Within r2SCAN, Zr2AlN [R-3m] (remark: metallic, and in good metals electrons carry most of the heat) is found to have an electronic thermal conductivity at 300 K from the Wiedemann–Franz law (PBEsol) of 27 W/m·K, a K/G of 1.69, a longitudinal sound velocity of 6.79 km s⁻¹, a shear sound velocity of 3.91 km s⁻¹, an average sound speed v_avg of 4.34 km s⁻¹, a Debye temperature TD of 508 K and a minimum lattice thermal conductivity of 1.3 W/m·K.
BaMg4Au2 [P42/mnm] was studied in r2SCAN, where its DOS at the Fermi level equals 0.43 per eV per atom.
Fe5Co2 [C2/m] was studied in r2SCAN (remark: metallic, and in good metals electrons carry most of the heat), where its K/G equals 2.05, its longitudinal sound velocity equals 6.24 km s⁻¹, its shear sound velocity equals 3.40 km s⁻¹, its average sound speed v_avg equals 3.79 km s⁻¹, its Debye temperature TD equals 500 K and its minimum lattice thermal conductivity equals 1.4 W/m·K.
Ba2GeO4 [P21/c] was studied in r2SCAN, where its V/N equals 19.7 Å³ per atom.
La18Ni12O41 [Cm] was studied in r2SCAN+U, where its n-type DOS effective mass equals 3.1 mₑ, its effective DOS Nc (T = 300 K) equals 1.3e+20 cm⁻³, its spacing of the two lowest conduction bands in the spin channel of the CBM equals 0.00 eV, its mh* equals 3.0 mₑ, its hole DOS effective mass equals 5.5 mₑ and its hole effective density of states (Nv) at 300 K equals 3.2e+20 cm⁻³.
Within r2SCAN, TiTaS3 [P21/m] is found to have an average atomic basin volume of titanium from Bader analysis of 9.5 Å3, an average atomic basin volume of tantalum from Bader analysis of 12.8 Å3 and an average atomic basin volume of sulfur from Bader analysis of 22.1 Å3.
Within HSE06, Rb2Ce2MnSe6 [C2/m] is found to have a calculated bandgap of 1.41 eV.
La2TiAu3Ge4 [P-4m2] was studied in r2SCAN, where its mean Ti spin magnetic moment including the spin polarization it induces equals 1.12 Bohr magnetons.